a shorted capacitor of polar (Pca21) Hf0.5Zr0.5O2 (001) between W(110) electrodes, 8 cation planes thick, ordered alloy, bcc W strained to fit the film, abrupt single-domain model, polarization counted from cubic fluorite, polarized from bottom to top, with one added H atom between cation planes 5 and 6 from the bottom, one per 79 Å², neutral cell; RPBE on r²SCAN+rVV10 geometries (remark: not checked against measurements); raw formation energy of an added H atom with respect to H2 at 0 K 1.26 eV
zero-bias junction of w-Al0.67Sc0.33N(0001) with Ti-terminated TiN(111) on both sides, 8 cation planes thick, ordered alloy with zigzag chains of the rarer cation, rock-salt TiN strained to fit the film, abrupt single-domain model, polarized from bottom to top, with one added H atom in the layer of cation plane 6 from the bottom, one per 55 Å², neutral cell; LDA on r²SCAN+rVV10 geometries (remark: not checked against measurements; the electrode is strained by up to 5.6%); raw formation energy of an added H atom with respect to H2 at 0 K 0.86 eV